formula	space group	case	functional	minimum interatomic distance r_min for Nb-Nb pairs [Å]	closest Nb···Mo contact [Å]	minimum interatomic distance r_min for Mo-Mo pairs [Å]
Mo	Im-3m	randomly placed Nb atoms on Mo sites, 25.0 per 100 lattice sites	GGA-PBEsol	2.72	2.67	2.65